DFT results

V2CO in R-3m, #166 | DFT (PBEsol) | lattice parameter along the a axis 2.925 Å | c-axis lattice parameter 14.59 Å | mass density 5.985 g/cc | average distance from each atom to its closest neighbor 2.033 Å | shortest O–neighbor distance in the first coordination shell 2.193 Å | distance from O to its farthest first-shell neighbor 2.193 Å
CuScF4 in R-3m | DFT (PBE) | lattice parameter along the a axis 3.738 Å | c-axis lattice parameter 18.27 Å | mass density 4.159 g/cc | average distance from each atom to its closest neighbor 2.151 Å